Simulation summary

Compound & Case & Method & Remark & H–host nearest-neighbor distance [Å] & CN of H \\
\hline
an extra H atom in amorphous Cu60Zr40 & mean over cells, at the highest saddle of the easiest endless path & DFT-r2SCAN & a learned potential made the glass & 1.66 & 3.7 \\